* interstitial H near the interface of pseudomorphic Al0.25Ga0.75As on GaAs(001), 2.8 Å into the Al0.25Ga0.75As from interface 1, bonded to 1 As + 1 Ga at charge +1, bonded to 1 Al at charge -1: r2SCAN meta-GGA (remark: one site in one model; its depth differs with its charge; the same calculation in HSE06 missed its lab check) defect transition level (+1/-1) above EV of GaAs 0.45 eV
* As dangling bond (backed by two Ga) with Se in place of the As near the interface of Al2O3 on As-terminated GaAs(001), in the GaAs, 0.7 Å away from interface 1 with Al₂O₃, top (001) face, arsenic termination: TASK (remark: one site in one model; one charge is only metastable; the same calculation in HSE06 missed its lab check) defect transition level (+2/0) above EV of GaAs -0.44 eV
* single arsenic vacancy near the interface of fully strained In₀.₅Ga₀.₅P on (001)-oriented GaAs, 4.9 Å from interface 1 on the GaAs side, site with 4 Ga neighbors: TASK (remark: one site in one model; a metastable level in HSE06; the same calculation in HSE06 missed its lab check) defect transition level (+1/0) above EV of GaAs 0.66 eV, defect transition level (0/-1) above EV of GaAs 0.61 eV
* interstitial H near the HfO₂/Ga-terminated GaAs(001) interface, 0.1 Å into the amorphous HfO2 from interface 2, the lower cation-terminated (001) face of GaAs against HfO2, bonded to 1 O at charge +1, bonded to 1 Ga + 1 Hf at charge -1: HISS (remark: one site in one model; one charge is only metastable; the H stays a proton, with its electrons on the stack's own atoms; the same calculation in HSE06 missed its lab check) defect transition level (+1/0) above EV of GaAs 1.72 eV